| Formula | Space group | System | Functional | Remark | Result |
|---|---|---|---|---|---|
| Al₃V₅(100) | I4/mmm | 9.1-Å-thick slab | DFT-HSE06 | - | D(E) averaged from about 0.2 eV below to about 0.2 eV above EF 0.540 states/eV per atom |
| InAuZr(112̄0) | P6₃/mmc | 7.2-Å-thick slab | DFT-HSE06 | - | D(E) averaged from about 0.2 eV below to about 0.2 eV above EF 0.706 states/eV per atom |
| MoNb₄(100) | I4/m | 10.9-Å-thick slab | optB88-vdW | - | D(E) averaged from about 0.2 eV below to about 0.2 eV above EF 1.076 states/eV per atom |
| Ti₃Zr₂Ge₄(010) | P2₁/c | 13.8-Å-thick slab | r2SCAN+D3(BJ)-ATM | - | D(E) averaged from about 0.2 eV below to about 0.2 eV above EF 0.693 states/eV per atom |
| Bi₂ZnO₆ | P3̄1m | - | DFT (LDA) | - | D(E) averaged from about 0.2 eV below to about 0.2 eV above EF 0.335 states/eV per atom |
| Ga₄Ag₂Sc₃(001) | C2/m | 14.5-Å-thick slab | r2SCAN+rVV10 | - | D(E) averaged from about 0.2 eV below to about 0.2 eV above EF 0.475 states/eV per atom |
| HfRuPtSi2 | I-4m2 | (100) surface, 3.9 Å film | WC | doubtful | D(E) averaged from about 0.2 eV below to about 0.2 eV above EF 0.413 states/eV per atom |
| CuAl4 | I4/mmm | - | DFT-PBEsol | - | D(E) averaged from about 0.2 eV below to about 0.2 eV above EF 0.350 states/eV per atom |
| Al₂Au₈Y(110) | C2/m | 8.1-Å-thick slab | DFT-PBEsol | - | D(E) averaged from about 0.2 eV below to about 0.2 eV above EF 0.321 states/eV per atom |
| PtSrBaGe(112̄0) | R3m | 11.0-Å-thick slab | DFT-HSE06 | - | D(E) averaged from about 0.2 eV below to about 0.2 eV above EF 0.653 states/eV per atom |
| Zn₅Zr₄Ca(110) | P4/mmm | 9.5-Å-thick slab | vdW-DF-C09 | - | D(E) averaged from about 0.2 eV below to about 0.2 eV above EF 0.906 states/eV per atom |
| Ni₉Pt₂Mn | - | (0001)-oriented film, ≈12-Å-thick layer, film plane {111} in the underlying cubic frame, outermost Ni exchanged for Co | DFT-PBEsol | - | D(E) averaged from about 0.2 eV below to about 0.2 eV above EF 1.257 states/eV per atom; spin polarisation near the Fermi level -48.17 %; maximum atom-resolved spin moment 3.234 Bohr magnetons |
| MnAu6Ag2 | C2/m | - | r2SCAN+rVV10 | - | D(E) averaged from about 0.2 eV below to about 0.2 eV above EF 0.269 states/eV per atom; spin polarisation near the Fermi level -2.18 %; maximum atom-resolved spin moment 4.418 Bohr magnetons |
| Pd₂Te(001) | I4/mmm | 12.3-Å-thick slab | DFT-HSE06 | - | D(E) averaged from about 0.2 eV below to about 0.2 eV above EF 0.427 states/eV per atom |
| PtRu₆Nb₅(001) | Immm | 12.7-Å-thick slab | DFT-HSE06 | - | D(E) averaged from about 0.2 eV below to about 0.2 eV above EF 0.520 states/eV per atom |
| Ti6MoCu | I4/mmm | (100) surface, 6.4 Å film | SOGGA | - | D(E) averaged from about 0.2 eV below to about 0.2 eV above EF 1.329 states/eV per atom |